DFT results

Crystal, Space group, Case, Method, Remark, Net spin on all the Ga atoms [electrons], Net spin on all the O atoms [electrons], Net spin on all the S atoms [electrons]
beta-gallium sesquioxide, "C2/m, #12", "substitutional S impurity at the O site, +1 charge state, spin-1/2, at the O site with 3 Ga neighbors at an average distance of 1.91 Å, near-C1 symmetry", HSE06, this charge is never the stable one, 0.03, 0.41, 0.56